Computed values

Crystal; Symmetry; Functional; Remark; Energy of mixing from NaTe and CsTe in the Pbam structure [meV/atom]
ordered Cs0.625Na0.375Te; Cm; PBEsol; doubtful: the cell and its end members may not have kept one structure; 16.18